Task: estimate the PET-MAD-S 1.6+D3(BJ) (machine-learned potential) result for TeAsCl in #156.
Answer: c44 15.88 GPa and ν_VRH 0.237

Task: estimate the PET-OMAD-S (machine-learned potential) result for Ta2Ge in #140.
Answer: c44 108.0 GPa, ν_VRH 0.298, vL (polycrystal) 4.675 km/s, transverse wave speed cT in a polycrystalline solid 2.510 km/s and Debye temperature (elastic) 327.7 K

Task: estimate the HSE06 result for MnGa2 in #123.
Answer: net spin moment 1.14 Bohr magnetons per atom

Q: What does BEEF-vdW give for BiGaO2S in #99?
A: The average volume per atom is 16.9 Å3/atom.

Task: estimate the HSE06 result for VC in #63 (remark: doubtful: it relaxed to a cell whose proportions differ from the given one's by over 8%; without LO-TO splitting).
Answer: highest Γ-point phonon frequency 643 cm-1

Q: What does B3LYP+SOC give for Hf2SnS3Se3 in #156 (-3% biaxial strain in the (0001) plane)?
A: The computed energy band gap is 0.68 eV.

Q: What does HSEsol give for CaZn2AlSi in #44?
A: The lowest optical-branch frequency at the BZ center (negative for an imaginary mode) is 114.1 cm-1.

Q: What does HSE06 give for MgHg4SeTe4 in #44?
A: The computed energy band gap is 0.32 eV.

Task: estimate the MACE-MPA-0 (machine-learned potential) result for Al4GaP3Se3 in #25.
Answer: enthalpy of formation -0.69 eV/atom

Q: What does SevenNet-0 (machine-learned potential) give for NaLi2KI4 in #121?
A: The average volume per atom is 43.1 Å3/atom.

Q: What does r2SCAN+D3(BJ) give for TiMoS3Se in #156?
A: The enthalpy of formation is -1.16 eV/atom.

Task: estimate the PBEsol result for In4GaAs3Sb2 in #160.
Answer: average volume per atom 29.6 Å3/atom

Q: What does LDA give for Cu2AlGaTe4 in #82?
A: The average volume per atom is 26.5 Å3/atom.

Q: What does r²SCAN give for WMoCrC3 in P-6?
A: The average DOS within approximately ±0.2 eV of the Fermi level is 0.215 states/eV per atom.

Q: What does vdW-DF-cx give for CaLaNi2Si4 in #38 (at 2 GPa)?
A: The average DOS within approximately ±0.2 eV of the Fermi level is 0.420 states/eV per atom.

Q: What does HSE06 give for MgHgC4N4S4 in I-4?
A: The computed Eg (direct) is 3.884 eV and the orientationally averaged effective hole mass (harmonic average) is 3.078 m_e.

Task: estimate the PBEsol result for ZnTl2Cl2 in #139 (on the lattice of HgTl2Cl2) (remark: without LO-TO splitting).
Answer: highest Γ-point phonon frequency 146 cm-1

Q: What does MACE-MPA-0 (machine-learned potential) give for B5P2As2Sb in #160 (remark: without LO-TO splitting)?
A: The highest Γ-point phonon frequency is 596 cm-1.

Q: What does HSEsol give for AlRuAs in #129?
A: The computed energy band gap is 0.00 eV.

Task: estimate the PBEsol result for Li3Bi in #71.
Answer: transverse wave speed cT in a polycrystalline solid 2.121 km/s and Debye temperature (elastic) 264.1 K

Q: What does HSE06 give for Sr2InO3F in #129 (on the lattice of Ba2InO3F)?
A: The lowest optical-branch frequency at the BZ center (negative for an imaginary mode) is -73.98 cm-1.

Q: What does HSE06 give for CoNiCuAl3 in P3m1 (+1.6% biaxial strain in the (11-20) plane, other dimensions held)?
A: The computed energy band gap is 0.00 eV.

Task: estimate the HISS result for CoNi3 in #166.
Answer: average volume per atom 12.4 Å3/atom

Task: estimate the HSE06 result for IrPt in #166.
Answer: average DOS within approximately ±0.2 eV of the Fermi level 0.900 states/eV per atom and mean Fermi speed 5.723 10⁵ m/s